1. zinc-blende InAs (space group F-43m), N on As's site, neutral: r²SCAN off-center displacement of N 0.00 Å
2. rutile tin dioxide, N_O center, neutral, 1 unpaired electron: r²SCAN off-center displacement of N 0.02 Å
3. wurtzite zinc oxide (space group No. 186), N_O center, charge -1: r²SCAN off-center displacement of N 0.01 Å